## Fe1 Te1 Y3 (No. 11)
r²SCAN+rVV10 results
mean Bader basin volume V_Bader of Y: 21.4 Å³
mean Bader basin volume V_Bader of Fe: 27.0 Å³
mean Bader basin volume V_Bader of Te: 39.5 Å³